Computed values

formula & space group & case & method & remark & principal ¹³C hyperfine coupling constant of smallest magnitude [MHz] & middle principal component of the carbon-13 HFC tensor (ordered by magnitude) [MHz] & largest-magnitude principal value of the ¹³C hyperfine tensor [MHz] & core contribution to A_iso(¹³C) [MHz] \\
\hline
diamond (C) & - & divacancy (V2) (VC–VC), charge +1, spin 1/2, about Cs symmetry, nucleus: C with 4 C at 1.54 to 1.56 Å, 4.4 Å from the atom with the most spin & HSE06 & may be spin-contaminated & -13.5 & -13.7 & -21.6 & 2.83 \\
3C-SiC & - & substitutional B impurity at the C site (BC), 3C polytype, charge +1, spin 1, about C3v symmetry, nucleus: C with 4 Si at 1.87 to 1.89 Å, 3.08 Å from the atom with the most spin, mean of 3 alike & HSE06 & the ground state is unsure & -0.27 & -0.42 & 4.56 & -1.81 \\
alpha-Al₂O₃ & - & O monovacancy next to a substitutional C impurity at the O site (VO–CO), charge +1, spin 1/2, about C1 symmetry, nucleus: C with 4 Al at 1.87 to 2.08 Å, part of the defect and with the most spin & HSE06 & - & -23.1 & -27.6 & 171 & -75.7 \\
diamond cubic Si & #227 & interstitial O next to interstitial C (Oᵢ–Cᵢ), charge +1, spin 1/2, about Cs symmetry, nucleus: C with 3 Si at 1.79 to 1.82 Å, part of the defect and with the most spin & HSE06 & sensitive to the k-mesh; rough, as it's sensitive to the k-mesh & 1.93 & 2.76 & 145 & -56.1 \\
low quartz (SiO₂) & - & substitutional C impurity at the O site next to a substitutional As impurity at the Si site (CO–AsSi), charge 0, spin 1/2, about C1 symmetry, nucleus: C with 1 O at 1.35 Å, 1 Si at 1.85 Å and 1 As at 1.89 Å, part of the defect and with the most spin & HSE06 & - & 15.5 & 19.5 & 219 & -78.0 \\
beta-Si3N4 & P63/m & Al on Si's site next to C on Si's site, charge 0, spin 1/2, about C1 symmetry, nucleus: C with 3 N at 1.35 to 1.41 Å, part of the defect, 2.58 Å from the atom with the most spin & HSE06 & - & -0.47 & -0.76 & 1.72 & -0.07 \\
HfZrO₄ & #7 & interstitial H next to a substitutional C impurity at the O site (Hᵢ–C_{O}), polar orthorhombic phase, Hf and Zr in alternate (001) planes, charge 0, spin 1/2, on the O site with 2 Hf and 1 Zr at a mean 2.11 Å, about C1 symmetry, nucleus: C with 1 H at 1.10 Å, 2 Hf at 2.15 to 2.29 Å and 1 Zr at 2.30 Å, part of the defect and with the most spin & HSE06 & this charge is never the stable one & -21.4 & -23.4 & 165 & -70.5 \\
wurtzite AlN & - & substitutional C impurity at the N site (CN), charge +1, spin 1, about C1 symmetry, nucleus: C with 4 Al at 1.97 to 2.15 Å, part of the defect and with the most spin & HSE06 & - & -42.9 & 44.5 & 45.3 & -66.0 \\